First-principles data

formula, symmetry, theory, result
ScRh2Sb, I4/mmm, r2SCAN, B0 171 GPa
CaScS₂F, "P4/nmm, #129", r2SCAN + SOC, SOC-corrected r2SCAN band gap 0.49 eV
C₆H₁₅AgF₆N₃P, "P1̄, #2", r2SCAN+rVV10 shifted to the HSE06 gap, energy at which direct absorption first reaches 1 per micrometre 5.60 eV; calculated absorption onset relative to the band gap 0.36 eV; energy at which direct absorption first reaches 10 per micrometre 7.52 eV; direct-transition absorption coefficient α(589 nm) 0.00 per μm; ideal solar conversion efficiency of a 0.5 micron thick PV cell without phonon-assisted absorption 0.0 %
Ca2Pt2Al3, C2/m, r2SCAN, imaginary part of the interband dielectric function at 3 eV 8.2; imaginary part of the interband dielectric function at 5 eV 6.3
Na₂TbInCl₆, "R3, #146", r2SCAN+rVV10, in-plane electron effective mass m*ab 4.7 m_e; electron m* (∥ c) 2.4 m_e
NiCuBi, "P4/nmm, #129", r2SCAN, B0 93 GPa
K2HfBr6, Fm-3m, r2SCAN+rVV10 shifted to the HSE06 gap, static refractive index n(0) 1.88; high-frequency dielectric constant ε∞ 3.54; optical constant n at 589 nm 1.94; reciprocal dispersive power 21; energy at which direct absorption first reaches 1 per micrometre 4.35 eV; calculated absorption onset relative to the band gap 0.14 eV
MoZnGa₂, "I4/mmm, #139", r2SCAN, magnitude of the Zn quadrupole coupling constant 21.8 MHz; maximum zinc nuclear quadrupole resonance (NQR) frequency 6.53 MHz; EFG tensor eigenvalue Vzz for Ga -5.16 ×10²¹ V/m²; η of the EFG at Ga 0.00; magnitude of the Ga quadrupole coupling constant 21.3 MHz; maximum gallium nuclear quadrupole resonance (NQR) frequency 10.7 MHz
Sc₅ZrCo₄, "P4/mmm, #123", r2SCAN, E_f -0.23 eV atom⁻¹
LiBaRh₂As₂, "P3̄m1, #164", r2SCAN, imaginary part of the interband dielectric function at 0.5 eV 25; imaginary part of the interband dielectric function at 0.75 eV 22; imaginary part of the interband dielectric function at 1 eV 10; imaginary part of the interband dielectric function at 1.25 eV 9.3; imaginary part of the interband dielectric function at 1.5 eV 11; imaginary part of the interband dielectric function at 2 eV 15
CrRh3, Pm-3m, r2SCAN, E_f -0.15 eV atom⁻¹
Y₂Sc₄Sn₃O₂, "I4/mmm, #139", r2SCAN, N(EF) with SOC 0.53 per eV per atom
RbMgInO₃, "Cmcm, #63", r2SCAN shifted to the HSE06 gap, static refractive index n(0) 1.80; high-frequency dielectric constant ε∞ 3.23; optical constant n at 589 nm 1.83; Δn(λ → ∞) 0.009; Δn at 589 nm 0.010; reciprocal dispersive power 30
Y2NBrCl2, C2/m, r2SCAN+rVV10, E_f -2.38 eV atom⁻¹
Rb₂La₂CeO₆, "C2/m, #12", r2SCAN, mh at 14° to [100] 2.0 m_e; hole effective mass along b 5.2 m_e; hole eff. mass (14° from ab-plane normal) 14 m_e
Ca₂Au₂InAl₃, "Cm, #8", r2SCAN, modulus of elasticity in shear 44.3 GPa; elastic modulus 110 GPa; lateral contraction ratio ν 0.24; density ρ 6.67 g/cm^3; bulk modulus (K) 70.0 GPa; universal anisotropic index 0.56